DFT results

Y2IrGa3 (Cm, No. 8)
functional: WC
remark: doubtful: it includes the strain energy of another functional's geometry
formation enthalpy: -0.78 eV per atom